Simulation summary

| compound | space group | method | result |
|---|---|---|---|
| TaV2Sn | P4/mmm | r²SCAN | average Bader charge of Ta -0.05 e; average Bader charge of V 0.41 e; average Bader charge of Sn -0.77 e |
| Zr2Ni9Al | P4/mmm | r²SCAN | average Bader charge of Zr 1.57 e; average Bader charge of Ni -0.57 e; average Bader charge of Al 1.96 e |
| C6H8KN5O2 | C2/c | r2SCAN+rVV10 | average Bader charge of K 0.88 e; average Bader charge of C 0.35 e; average Bader charge of O -1.29 e; average Bader charge of N -0.63 e; average Bader charge of H 0.35 e |
| Ag3In | Pmm2 | r²SCAN | average Bader charge of Ag -0.12 e; average Bader charge of In 0.37 e |